Simulation summary

According to r2SCAN+rVV10, the band of the bend of OH bonded to Hf and Si (mixed with the Si-O stretch of OH bonded to Si; bend of OH bonded to Si; the higher in wavenumber of 2 such; 2 modes per cell) at the reacting site before the step Hf-O-H* + HfCl4 → Hf-O-HfCl3* + HCl (earlier: HfCl4 binds at O-H and loses Cl as HCl, then H2O replaces the grafted group's Cl with OH, releasing HCl (three times)) on α-cristobalite SiO2(101) surface with 4.9 single silanol groups per nm² (cell area 1.6 nm²) (remark: such values missed their lab check in r2SCAN+rVV10) has an ω_harm (lowest mode of the band) of 998 cm^-1, a harmonic vibrational frequency of the band's highest mode of 1016 cm^-1, a harmonic infrared absorption frequency for surface-normal polarisation of 998 cm^-1 and a harmonic vibrational wavenumber for polarisation in the surface plane of 1005 cm^-1.

At the r2SCAN+rVV10 level, the band of the bend of GeH bonded to three Si (2 modes per cell) at the reacting site before the step Cl* + H* → HCl(g) (at two top atoms that face each other across a trough (Ge-Cl and Ge-H)) on Si(110) slab with H atoms on the remaining surface sites (cell area 1.3 nm²) shows an ω_harm (lowest mode of the band) of 572 cm^-1 and a harmonic vibrational frequency of the band's highest mode of 588 cm^-1.